Simulation summary

Task: estimate the r2SCAN result for monoclinic La$_{8}$CuAu$_{2}$ (C2/m).
Answer: Au quadrupolar coupling constant C$_{Q}$ (absolute value) 282 MHz and highest NQR transition frequency for Au 143 MHz

Q: What does r2SCAN+rVV10 give for Ti2IrSe6 (C2/m)?
A: The Ir quadrupolar coupling constant C$_{Q}$ (absolute value) is 245 MHz and the highest NQR transition frequency for Ir is 123 MHz.

Task: estimate the r2SCAN result for La4NiGa (P21/m).
Answer: Ga quadrupolar coupling constant C$_{Q}$ (absolute value) 16.8 MHz and highest NQR transition frequency for Ga 8.77 MHz

Q: What does r2SCAN give for orthorhombic TiAuGa$_{2}$ (Cmcm)?
A: The Au quadrupolar coupling constant C$_{Q}$ (absolute value) is 166 MHz and the highest NQR transition frequency for Au is 83.9 MHz.